First-principles data

Compound  Space group  Theory  Shear modulus [GPa]  Young's modulus [GPa]
Sc$_2$Zr$_3$C$_4$ (scandium zirconium carbide)  #12  GGA-PBEsol  115  278
Sc$_2$CBi  #194  r2SCAN+rVV10  57  144
NiAsSe$_3$  #12  r2SCAN+rVV10  20  50
Sc$_2$TeI$_2$  #166  r2SCAN+D4  11  29
Mg$_3$MnTe$_4$ (magnesium manganese telluride)  #121  r2SCAN+rVV10  13  35
Pd$_{20}$Zn$_3$P$_6$ (palladium zinc phosphide)  #225  r2SCAN meta-GGA  33  93
Ca-Ag-Zn compound Ca$_2$AgZn  #123  r2SCAN+rVV10  19  50
TaV$_{15}$P$_{64}$ (tantalum vanadium phosphide)  #5  r2SCAN meta-GGA  63  152
Sc-Ni-Sn compound ScNiSn  #189  r2SCAN meta-GGA  64  162
Sr$_3$Ga$_2$N$_4$ (strontium gallium nitride)  #52  r2SCAN+rVV10  45  117
(H$_3$O)$_4$HfNbF$_{12}$  #2  r2SCAN+rVV10  10  25
Nb$_{15}$VN$_{20}$ (niobium vanadium nitride)  #8  DFT-LDA  181  454